First-principles data

trigonal KMgIrH₆ (No. 149) | r²SCAN + SOC | valence-band spin splitting Δ_v 130 meV | spin splitting Δ_CB 84 meV
monoclinic SiI₂Br (No. 12) | r²SCAN + SOC | valence-band spin splitting Δ_v 0.00 meV | valence-band spin-splitting constant 0.00 eV Å | spin splitting Δ_CB 0.00 meV | linear spin-splitting coefficient of the conduction band 0.00 eV Å
tetragonal Fr₂PbCl₄ (No. 139) | r²SCAN + SOC | valence-band spin splitting Δ_v 0.00 meV | valence-band spin-splitting constant 0.00 eV Å | spin splitting Δ_CB 0.00 meV | linear spin-splitting coefficient of the conduction band 0.00 eV Å
orthorhombic NaSc₂F₇ (No. 65) | r²SCAN + SOC | valence-band spin splitting Δ_v 0.00 meV | valence-band spin-splitting constant 0.00 eV Å | spin splitting Δ_CB 0.00 meV | linear spin-splitting coefficient of the conduction band 0.00 eV Å
tetragonal ordered Ba₀.₅Ca₀.₅Nb₂O₆ (No. 123) | r²SCAN + SOC | valence-band spin splitting Δ_v 0.00 meV | valence-band spin-splitting constant 0.00 eV Å | spin splitting Δ_CB 0.00 meV | linear spin-splitting coefficient of the conduction band 0.00 eV Å
rhombohedral Ba₃Al₂(HPO₃)₆ (No. 148) | r²SCAN + SOC | valence-band spin splitting Δ_v 0.00 meV | valence-band spin-splitting constant 0.00 eV Å | spin splitting Δ_CB 0.00 meV | linear spin-splitting coefficient of the conduction band 0.00 eV Å
ZrOTe (P4/nmm) | r²SCAN + SOC | valence-band spin splitting Δ_v 0.00 meV | valence-band spin-splitting constant 0.00 eV Å | spin splitting Δ_CB 0.00 meV | linear spin-splitting coefficient of the conduction band 0.00 eV Å
orthorhombic NaHgAuS₂ (No. 49) | r²SCAN + SOC | valence-band spin splitting Δ_v 0.00 meV | valence-band spin-splitting constant 0.00 eV Å | spin splitting Δ_CB 0.00 meV | linear spin-splitting coefficient of the conduction band 0.00 eV Å